{"formula": "CH3CH(CH3)O ligand detachment from Ti(CH3CH(CH3)O)(NH3)* to give Ti(NH3)* and CH3CH(CH3)O* on the N/Ti termination of TiN(100)", "xc": "rev-vdW-DF2", "Ti-O distance in the transition state (breaking bond) [Å]": 2.68, "magnitude of the transition state's imaginary frequency (rigid slab) [cm-1]": 68, "net Bader charge on the adsorbate in the transition state [e]": 0.36, "zero-point correction to the forward barrier [eV]": 0.00}
{"formula": "N_O in amorphous In-Zn oxide (In:Zn = 2:1)", "case": "at an O site originally bonded to Zn at 1.87 Å, In at 2.04 Å, Zn at 2.05 Å", "xc": "DD-PBE0", "remark": "a learned potential made the glass; not checked against measurements, and a related check on crystals missed; one site in one model", "reaction energy of filling the O vacancy (negative if favourable) (from ½N2, charge 0 when empty and -1 when filled, Fermi level at the conduction band minimum) [eV]": 1.60, "reaction energy of filling the O vacancy (negative if favourable) (from ½N2, charge +2 when empty and -1 when filled, Fermi level at the conduction band minimum) [eV]": 0.16}